Calculations on a (110)-oriented surface of tetragonal La5Au (space group P4/mmm) (5.3 Å thick film) with DFT (PBEsol) yield a density of states N(E) averaged over approximately EF ± 0.2 eV of 1.741 states/eV per atom.
Calculations on a (110)-oriented surface of tetragonal Ti4AuIn3 (space group P4/mmm) (6.2 Å thick film) with DFT (PBEsol) yield a density of states N(E) averaged over approximately EF ± 0.2 eV of 1.337 states/eV per atom.
With hybrid DFT (HSE06), we obtain for a (100)-oriented surface of tetragonal LaRuIrP2 (space group P4/nmm) (4.2 Å thick film) (remark: doubtful) a density of states N(E) averaged over approximately EF ± 0.2 eV of 0.486 states/eV per atom.
Calculations on a (010)-oriented surface of orthorhombic Mg4La2PtAg (space group Amm2) (6.6 Å thick film) with hybrid DFT (HSE06) yield a density of states N(E) averaged over approximately EF ± 0.2 eV of 0.538 states/eV per atom.
With hybrid DFT (HSE06), we obtain for a (100)-oriented surface of monoclinic Pd3Ni7 (space group C2/m) (19.1 Å thick film) (remark: doubtful: the cells may be in different spin or electronic states, so their differences needn't come from the stated change) a density of states N(E) averaged over approximately EF ± 0.2 eV of 0.250 states/eV per atom, a spin polarization near EF of -22.87 % and a largest atomic spin magnetic moment of 1.190 μB.
With WC, we obtain for a (001) film of Pb8Te (about 10 Å thick, with Sn for the outermost Pb) a density of states N(E) averaged over approximately EF ± 0.2 eV of 0.509 states/eV per atom.
Calculations on the (11-20) surface of Hf4AuGaN2 (space group P-6m2) (4.8 Å film) with DFT (r2SCAN) (remark: doubtful: the k-mesh, or the interpolation on it, may be too coarse) yield a density of states N(E) averaged over approximately EF ± 0.2 eV of 0.578 states/eV per atom.
Calculations on monoclinic K2NbCl2Br4 (space group C2/m) with DFT (r2SCAN) yield a density of states N(E) averaged over approximately EF ± 0.2 eV of 1.050 states/eV per atom.
With DFT (PBEsol), we obtain for a (10-11)-oriented surface of rhombohedral SnSb3 (space group R-3m) (12.3 Å thick film) (remark: doubtful) a density of states N(E) averaged over approximately EF ± 0.2 eV of 0.380 states/eV per atom.
With optB88-vdW, we obtain for a (100)-oriented surface of orthorhombic ZrNbSb (space group Pnma) (7.3 Å thick film) a density of states N(E) averaged over approximately EF ± 0.2 eV of 0.870 states/eV per atom.
Calculations on tetragonal V2Mo (space group I4/mmm) with WC yield a density of states N(E) averaged over approximately EF ± 0.2 eV of 1.206 states/eV per atom and an average Fermi velocity of 3.952 10⁵ m/s.
With hybrid DFT (HSE06), we obtain for tetragonal Ag3Cu2 (space group P4/mmm) a density of states N(E) averaged over approximately EF ± 0.2 eV of 0.237 states/eV per atom.
Calculations on a (10-10)-oriented surface of hexagonal Nb2Co3Ge (space group P6_3/mmc) (12.6 Å thick film) with DFT (LDA) yield a density of states N(E) averaged over approximately EF ± 0.2 eV of 1.200 states/eV per atom.
Calculations on the (10-10) surface of Y3Pd2Sn3 (space group P-62m) (19.6 Å film) with DFT (LDA) (remark: doubtful) yield a density of states N(E) averaged over approximately EF ± 0.2 eV of 0.621 states/eV per atom.
Calculations on a (10-10)-oriented surface of hexagonal CaHgSn (space group P6_3mc) (8.3 Å thick film) with BEEF-vdW yield a density of states N(E) averaged over approximately EF ± 0.2 eV of 0.635 states/eV per atom.
With DFT (PBEsol), we obtain for a (100)-oriented surface of tetragonal LaIr2GeSi (space group I4mm) (16.5 Å thick film) a density of states N(E) averaged over approximately EF ± 0.2 eV of 0.506 states/eV per atom.
Calculations on a (110) film of AuAg4 (t_film ≈ 9 Å, surface ∥ parent {210}_cubic, outermost Ag → Pd) with BEEF-vdW (remark: doubtful) yield a density of states N(E) averaged over approximately EF ± 0.2 eV of 0.338 states/eV per atom.
Calculations on trigonal SrLaZn2Si2 (space group P-3m1) with r²SCAN+D4 yield a density of states N(E) averaged over approximately EF ± 0.2 eV of 0.368 states/eV per atom.
Calculations on a (10-10) film of MgIn2As2 (approximately 10 Å thick, indexed in the ordered unit cell, with Tl on the outermost In sites) with HSE03 yield a density of states N(E) averaged over approximately EF ± 0.2 eV of 0.526 states/eV per atom.
With DFT (r2SCAN), we obtain for the (110) surface of Ba3Ga4Si2 (space group C2/m) (8.1 Å film) (remark: doubtful: the average over energy may be far from the value at the Fermi level itself, and can even change the other way) a density of states N(E) averaged over approximately EF ± 0.2 eV of 0.575 states/eV per atom.
With DFT (r2SCAN), we obtain for a (100)-oriented surface of orthorhombic La5PAs4 (space group Immm) (6.5 Å thick film) a density of states N(E) averaged over approximately EF ± 0.2 eV of 0.480 states/eV per atom.
With r²SCAN+rVV10, we obtain for a (10-11)-oriented surface of rhombohedral Fe4Ni (space group R-3m) (8.4 Å thick film) a density of states N(E) averaged over approximately EF ± 0.2 eV of 0.867 states/eV per atom, a spin polarization near EF of -67.14 % and a largest atomic spin magnetic moment of 3.118 μB.
Calculations on a (100)-oriented surface of tetragonal AgSO4 (silver(II) sulfate) (space group I-4) (5.9 Å thick film) with DFT (r2SCAN) yield a density of states N(E) averaged over approximately EF ± 0.2 eV of 0.654 states/eV per atom.
Calculations on a (010)-oriented surface of monoclinic W2Mo2Co (space group Cm) (7.8 Å thick film) with DFT (r2SCAN) yield a density of states N(E) averaged over approximately EF ± 0.2 eV of 0.893 states/eV per atom, a spin polarization near EF of -1.29 % and a largest atomic spin magnetic moment of 1.858 μB.
With DFT (PBEsol), we obtain for W4B3 (space group C2/m) a density of states N(E) averaged over approximately EF ± 0.2 eV of 0.442 states/eV per atom, a Hill shear modulus of 159.2 GPa, a Young's modulus E in the Hill approximation of 411.9 GPa, a Poisson's ratio (Hill) of 0.293, a polycrystalline P-wave velocity of 5.835 km/s and a vt (polycrystal) of 3.157 km/s.
With hybrid DFT (HSE06), we obtain for a (11-20)-oriented surface of hexagonal Sc2ZrO (space group P6_3/mmc) (7.9 Å thick film) a density of states N(E) averaged over approximately EF ± 0.2 eV of 0.693 states/eV per atom.
With DFT (r2SCAN), we obtain for the (10-10) surface of La2Cu3Si (space group P63/mmc) (4.8 Å film) a density of states N(E) averaged over approximately EF ± 0.2 eV of 0.837 states/eV per atom.
With r²SCAN+SOC, we obtain for a (001)-oriented surface of tetragonal RuRh2 (space group I4/mmm) (17.0 Å thick film) a density of states N(E) averaged over approximately EF ± 0.2 eV of 1.068 states/eV per atom.
Calculations on rhombohedral AgGaTe2 (silver gallium telluride) (space group R3m) with r²SCAN+SOC yield a density of states N(E) averaged over approximately EF ± 0.2 eV of 0.189 states/eV per atom and an average Fermi velocity of 2.955 10⁵ m/s.
Calculations on a (101)-oriented surface of tetragonal Fe5PtPd4 (space group P4/mmm) (10.6 Å thick film) with hybrid DFT (HSE06) (remark: doubtful: the run may have ended in a false, metastable or unconverged electronic or spin state) yield a density of states N(E) averaged over approximately EF ± 0.2 eV of 0.311 states/eV per atom, a spin polarization near EF of -32.46 % and a largest atomic spin magnetic moment of 3.655 μB.
With HSEsol, we obtain for a (0001)-oriented surface of hexagonal VSn2 (space group P6_422) (4.9 Å thick film) a density of states N(E) averaged over approximately EF ± 0.2 eV of 0.460 states/eV per atom, a spin polarization near EF of -7.10 % and a largest atomic spin magnetic moment of 3.026 μB.
Calculations on a (11-20)-oriented surface of rhombohedral SrRhZnIn (space group R3m) (6.6 Å thick film) with HSEsol yield a density of states N(E) averaged over approximately EF ± 0.2 eV of 0.517 states/eV per atom.